Re4S3Se4Te [Cm, #8]
functional: r2SCAN+D3(BJ)
average Re-site bond length (6 nearest neighbors): 2.506 Å

Re2S3Se [Pm, #6]
functional: PBE+D3(BJ)
average Re-site bond length (6 nearest neighbors): 2.439 Å

W2Re2S7Se [Pm, #6]
functional: r2SCAN+D3(BJ)
average Re-site bond length (6 nearest neighbors): 2.413 Å

Re3MoS4Se4 [Pm]
functional: PBE+D3(BJ)
average Re-site bond length (6 nearest neighbors): 2.468 Å

Re4Se5S3 [Cm]
functional: r2SCAN+D3(BJ)
average Re-site bond length (6 nearest neighbors): 2.475 Å

Ta2Re2S5Se3 [Pm, #6]
functional: PBE+D3(BJ)
average Re-site bond length (6 nearest neighbors): 2.441 Å

WReS3Se [Cm, #8]
functional: PBE+D3(BJ)
average Re-site bond length (6 nearest neighbors): 2.430 Å

PtReSe2Te2 [Pm, #6]
functional: r2SCAN+rVV10
average Re-site bond length (6 nearest neighbors): 2.603 Å